(2×1)-reconstructed Ge(100) surface with one Ge–OH and one Ge–H per dimer, all Ge–OH on the same side of the row, surface Ge atom (bonded to H and 2 Ge, and to O of the adsorbate; 1.5 Å below the adsorbate-free surface's top heavy atom) beside reacted O2 (inserted into a surface Ge-Ge bond), at a coverage of 0.78/nm² by r2SCAN+rVV10 (remark: other products may be lower) → bond length Ge-H 1.54 Å, shortest bond length Ge-Ge 2.43 Å, longest bond length Ge-Ge 2.45 Å, bond length Ge-O (to the adsorbate) 1.83 Å